Computed values

We ran DFT (PBE) on Ga5SbP4As2 (Cm, No. 8) (on the lattice of Ga5AlP4As2) and found that its calculated band gap is 0.0 eV.